Simulation summary

[HISS] Nb3CON [Imm2]: density of states within about 0.4 eV of the Fermi level = 0.101 states/eV per atom, highest zone-centre vibration of the computed cell = 754.2 cm⁻¹